brownmillerite Ca2MnAlO5 / DFT (r2SCAN) / closest Al–O contact distance: 1.74 Å / closest Mn–O contact distance: 1.91 Å / closest Ca–O contact distance: 2.30 Å
Cl1 Mo1 O4 Tm1 (space group C2/m) / DFT (r2SCAN) / phonon cut-off frequency ν_max: 1007 cm⁻¹ / highest Γ-point LO phonon wavenumber: 1006 cm⁻¹ / average phonon frequency ⟨ω⟩: 335 cm⁻¹ / Debye characteristic temperature from the first moment of the phonon spectrum: 642 K / largest gap in the phonon spectrum: 341 cm⁻¹ / ZPVE: 62.3 meV/atom
Na2Au (space group I4/mcm) / r2SCAN + SOC (remark: The undoped crystal's own electrons and holes change the coefficient by 10 μV/K or more up to 10²¹ per cm³ at 300 K, up to 10²¹ at 600 K and up to 10²¹ at 900 K, and the second set's often at heavier doping and lower temperature too. Those values, of which some even have their sign reversed, hang on the overlap, and on giving electrons and holes the same relaxation time. r2SCAN can close a real gap) / intrinsic a-axis conductivity normalised by the relaxation time τ at 300 K: 360 ×10¹⁸ per Ω m s / intrinsic a-axis conductivity normalised by the relaxation time τ at 600 K: 360 ×10¹⁸ per Ω m s / intrinsic a-axis conductivity normalised by the relaxation time τ at 900 K: 360 ×10¹⁸ per Ω m s / undoped conductivity σ along lattice vector c divided by scattering time τ at 300 K: 1200 ×10¹⁸ per Ω m s / undoped conductivity σ along lattice vector c divided by scattering time τ at 600 K: 1200 ×10¹⁸ per Ω m s / undoped conductivity σ along lattice vector c divided by scattering time τ at 900 K: 1200 ×10¹⁸ per Ω m s
B6C (space group R-3m) / DFT (r2SCAN) (remark: may be too low, without LO-TO splitting) / phonon cut-off frequency ν_max: 1220 cm⁻¹
Rb3Ce2YTe6 (space group C2/m), at 300 K / r2SCAN+rVV10 / 50% thermal conductivity accumulation frequency: 43 cm⁻¹ / 90% thermal conductivity accumulation frequency: 81 cm⁻¹
Mn3OF5 (space group C2/m), at 300 K / r2SCAN+U / median mean free path Λ of thermal energy carriers: 16 nm / median group velocity of heat-carrying phonons: 2.8 km/s / median lifetime of heat-carrying phonons: 4.4 ps
O7 Sc2 Ti2 (space group C2/m), O 1s core level / hybrid DFT (HSE06) / binding energy with respect to the top of the valence band: 526.09 eV
P1 Pt1 Y1 (space group P-6m2) / PBEsol + SOC / phonon energy at 50% accumulation of the 77 K electrical resistivity: 13 meV